clean Co(0001), ordered monolayer of the carboxylic acid C11H5F17O2 (R-COOH → RCOO* + ½ H2, R = 1H,1H,2H,2H-perfluorodecyl), coverage 2.72 molecules nm⁻², 1 per surface cell by BEEF-vdW on rev-vdW-DF2 geometries (remark: not checked against measurements) => reaction energy per molecule relative to the uncoated surface and gas-phase molecules (negative = favorable) -1.50 eV, bare-surface work function Φ<sub>0</sub> 5.14 eV
non-crystalline In-Zn oxide of metal composition In:Zn = 1:1, O atom (bonded to 2 In and 2 Zn; 2.74 Å from the defect) at an O vacancy with one H 2.2 Å away (charge -1; as H on metal; the missing O was bonded to 2 In and 1 Zn; the metals nearest to the vacant site are In at 1.6 Å, In at 1.8 Å, Zn at 2.3 Å, In at 3.2 Å and In at 3.3 Å) by r2SCAN (remark: such values missed their lab check; a learned potential made the glass; the structure isn't a minimum in HSE06; it may ionize in a larger cell; metals trap two of the electrons, and in HSE06 such forms are almost never as stable as charge +1) => oxygen-17 quadrupolar coupling C_Q 1.44 MHz, η<sub>Q</sub> 0.40
reaction Rh(acac)(cod)* + O* → Rh(CH3C(O)CHC(CH2)O)(cod)* + OH* on Rh(211) precovered with 7.9 O per nm², 1.78 nm² cell, acac: acetylacetonate, cod: 1,5-cyclooctadiene by rev-vdW-DF2 (remark: the barrier may be too high, as the path starts above the reactants' lowest state; the layer rearranges into a higher form than its reference, and a lower one may exist) => carbon-hydrogen distance in the activated complex (bond being broken) 1.48 Å, d(H–O) at the transition state for the incipient bond 1.16 Å, imaginary frequency of the transition state (magnitude, rigid slab) 896 cm-1, transition-state net Bader charge of the adsorbate -0.30 e, ZPVE correction to the forward barrier height -0.17 eV
zinc-blende ZnS (space group F-43m), N on S's site by HSE06 (remark: not converged with the cell's size; a lower state may be missing; the host's gap may be too narrow; not checked against measurements) => ε(−/0) − E<sub>v</sub> 0.28 eV, E<sub>c</sub> − ε(−/0) 3.10 eV